r2SCAN+rVV10 gives the reaction N-H* + Mn(iPr-amd)2 → N-Mn(iPr-amd)* + HiPr-amd (Mn(iPr-amd)2 = bis(N,N'-diisopropylacetamidinato)manganese) on amorphous Si3N4 with 4.3 NH2 and 4.3 NH per nm² (2.33 nm² cell) (remark: this method missed its lab check on barriers; a higher saddle may lie on the way; its edge-sharing tetrahedra may be unusually reactive; one patch of a glass that a learned potential made; the adsorbed molecule has a nearly broken bond; the slab has a lower form) an activation barrier (from the adsorbed state) of 0.20 eV. r2SCAN+rVV10 gives the reaction C5H10F3OSi* + H* → C5H11F3OSi at a full inhibitor layer of (dimethylamino)dimethyl(3,3,3-trifluoropropyl)silane (bound by SiMe2(C2H4CF3)(NMe2) + H* → SiC5H10F3* + C2H7N; 1.7 per nm²) on amorphous HfO2 with 6.7 OH per nm² (1.19 nm² cell) (remark: this method missed its lab check on layers' densities and losses; one patch of a glass that a learned potential made) an activation barrier of 0.81 eV, a reaction energy (to the adsorbed products) of 0.76 eV, a reaction energy (to the separated products) of 2.44 eV and a desorption energy of the gaseous product of 1.68 eV. rev-vdW-DF2//r2SCAN+rVV10 predicts that the reaction [CH3O3S]* + MoCl5 → Cl* + [CH3O3S]MoCl4* at a full inhibitor layer of methanesulfonic acid (bound by MeSO3H → CH3SO3* + ½ H2; 5.6 per nm²) on clean TiN(100) surface (1.78 nm² supercell) (remark: not checked against measurements; from a constrained structure, not a true saddle; the adsorbed precursor is ionized, so this holds only at about one per cell) has an activation barrier (from the adsorbed state) of 4.67 eV. r2SCAN+rVV10 gives the reaction Si-H* + MoOCl4 → Si-(MoOCl4·H)* on H-terminated Si(110) (one H per top-layer Si atom) (1.25 nm² supercell) (remark: this method missed its lab check on barriers; an electron probably moves on adsorption; the path was followed in a higher electronic state) an activation barrier (from the adsorbed state) of 1.20 eV. rev-vdW-DF2//r2SCAN+rVV10 predicts that the reaction Y(MeCp)3 → C18H20Y* + H* (by C-H scission; Y(MeCp)3 = tris(methylcyclopentadienyl)yttrium) on clean W(110) surface (1.13 nm² supercell) (remark: r2SCAN+rVV10 missed its lab check on barriers; crowded by its periodic images; the adsorbed molecule has a nearly broken bond) has an activation barrier (from the adsorbed state) of 0.15 eV. r2SCAN+rVV10 predicts that the reaction Hf(NMe2)4 → C8H23HfN4* + H* (by C-H scission, on the surface's metal atoms; Hf(NMe2)4 = tetrakis(dimethylamido)hafnium) on bare cubic TaN(100), distorted (1.54 nm² cell) (remark: this method missed its lab check on barriers; a structure isn't fully relaxed; includes a rearrangement of the surface; the ideal slab's distortion is peculiar to this cell) has an activation barrier (from the adsorbed state) of 0.92 eV. rev-vdW-DF2//r2SCAN+rVV10 gives the reaction Ge-H* + MoOCl4 → Ge-Cl* + MoHOCl3 on Si0.5Ge0.5(100) whose mixed Si-Ge dimers bear OH on Si and H on Ge, on alternating sides of the row (1.22 nm² supercell) (remark: r2SCAN+rVV10 missed its lab check on barriers; an electron probably moves on adsorption; one random arrangement of the alloy) an activation barrier (from the adsorbed state) of 1.00 eV. r2SCAN+rVV10 gives the reaction Si-H* + Hf(MeCp)2Me(OMe) → Si-Hf(MeCp)2(OMe)* + CH4 (Hf(MeCp)2Me(OMe) = methoxo(methyl)bis(methylcyclopentadienyl)hafnium) on SiO2(101) (α-cristobalite, 4.9 Si-H/nm²) (1.63 nm² supercell) (remark: this method missed its lab check on barriers) an activation barrier (from the adsorbed state) of 1.74 eV and a transition-state energy (relative to the separated reactants) of 1.14 eV. optB88-vdW//r2SCAN+rVV10 gives the reaction Ru(dmpd)* + H2 → RuH* + Hdmpd on amorphous TiO2 at an OH density of 4.1 per nm² on which Ru(dmpd)2 has reacted with a surface O-H* to give O-Ru(dmpd)* and Hdmpd (1.46 nm² supercell) (remark: not checked against measurements; one patch of a glass that a learned potential made; the precursor's own reaction is doubtful) an activation barrier (from the adsorbed state) of 0.33 eV, a transition-state energy (relative to the separated reactants) of -0.05 eV, a reaction energy (from the separated reactants to the adsorbed products) of -0.31 eV, a reaction energy (from the separated reactants to the separated products) of 3.01 eV and a desorption energy of the gaseous product of 3.32 eV. HSE06-D3(BJ)//r2SCAN+rVV10 gives the reaction [C6H6N]* + WOCl4 → Cl* + [C6H6N]WOCl3 at a full inhibitor layer of aniline (bound by aniline + OH* → C6H6N* + H2O; 4.5 per nm²), less one molecule per cell, on amorphous Al2O3 with 7.2 OH/nm² (1.11 nm² supercell) (remark: not checked against measurements; from a constrained structure, not a true saddle; its electronic state is in doubt; one patch of a glass that a learned potential made; the slab has a lower form) an activation barrier (from the adsorbed state) of 0.89 eV. rev-vdW-DF2//r2SCAN+rVV10 predicts that the reaction C3H7O* → C3H6O + H* at a full inhibitor layer of isopropanol (bound by iPrOH → C3H7O* + ½ H2; 3.4 per nm²) on clean Cu(111) surface (1.48 nm² supercell) (remark: r2SCAN+rVV10 missed its lab check on layers' densities and losses) has an activation barrier of 1.12 eV, a reaction energy (to the adsorbed products) of 0.48 eV, a reaction energy (to the separated products) of 0.87 eV and a desorption energy of the gaseous product of 0.38 eV. r2SCAN+rVV10 predicts that the reaction Ru(acac)2(CO)2 → Ru(acac)(CO)2* + acac* (Ru(acac)2(CO)2 = bis(acetylacetonato)dicarbonylruthenium) on hydroxylated m-ZrO2(-111) slab carrying 4.5 bridging OH per nm² (1.33 nm² supercell) (remark: this method missed its lab check on barriers; a higher saddle may lie on the way; crowded by its periodic images; includes a rearrangement of the surface; the adsorbed molecule has a nearly broken bond) has an activation barrier (from the adsorbed state) of 1.43 eV. rev-vdW-DF2//r2SCAN+rVV10 gives the reaction Ru(PhEt)(Et-chd) → Ru(PhEt)* + Et-chd* (Ru(PhEt)(Et-chd) = (1-ethyl-1,4-cyclohexadiene)(ethylbenzene)ruthenium) at a full inhibitor layer of (dimethylamino)trimethylsilane (bound by SiMe3(NMe2) → SiC5H14N* + ½ H2; 1.9 per nm²) on clean Ru(0001) surface (1.57 nm² supercell) (remark: not checked against measurements; from a constrained structure, not a true saddle; the inhibitors move aside, over an unknown barrier) an activation barrier (from the adsorbed state) of 3.03 eV. optB88-vdW//r2SCAN+rVV10 predicts that the reaction C6H15O3Si* → C6H14O3Si + H* at a full inhibitor layer of trimethoxy(propyl)silane (bound by Si(nPr)(OMe)3 → SiC6H15O3* + ½ H2; 1.8 per nm²) on clean Pt(111) surface (1.67 nm² supercell) (remark: r2SCAN+rVV10 missed its lab check on layers' densities and losses) has an activation barrier of 0.79 eV, a reaction energy (to the adsorbed products) of 0.42 eV, a reaction energy (to the separated products) of 1.99 eV and a desorption energy of the gaseous product of 1.57 eV. RPBE//r2SCAN+rVV10 gives the reaction HfCpCl3 → Hf(C5H5)Cl2* + Cl* (HfCpCl3 = trichloro(cyclopentadienyl)hafnium) on model ruthenium native oxide, disordered RuO2 on Ru(0001), OH density 3.8 per nm² (1.57 nm² supercell) (remark: r2SCAN+rVV10 missed its lab check on barriers; a structure isn't fully relaxed; an unconfirmed saddle; includes a change of the surface's moments; its electronic state is in doubt; one patch of a glass that a learned potential made) an activation barrier (from the adsorbed state) of 0.33 eV.